{"compound": "HfO2(-111) (monoclinic, fluorinated, F coverage 18.3 nm⁻²)", "system": "F atom (bonded to C; F-C 1.31 Å; one of 4 alike) of intact adsorbed hexafluorobutadiene, at a coverage of 0.76/nm²", "method": "r²SCAN on r²SCAN+rVV10 geometries", "remark": "the surface is metastable, as it has a lower form", "ground-state Bader charge of F [e]": -0.65, "Bader charge on core-ionised F, counting the hole's positive charge [e]": 0.07, "screening electrons gained by the adsorbate with the core hole (Bader count, which overstates charge transfer)": 0.04, "range of initial-state F 1s core-level shifts among like atoms (max − min) [eV]": 0.23}
{"compound": "Ir(111)-(2×2) with 0.25 ML of O in fcc sites", "system": "F atom (bonded to C, and to Ir of the surface) of intact adsorbed CF3, at a coverage of 0.98/nm²", "method": "r²SCAN on r²SCAN+rVV10 geometries", "remark": "a bond of the surface opens", "ground-state Bader charge of F [e]": -0.62, "Bader charge on core-ionised F, counting the hole's positive charge [e]": 0.03, "screening electrons gained by the adsorbate with the core hole (Bader count, which overstates charge transfer)": 0.37}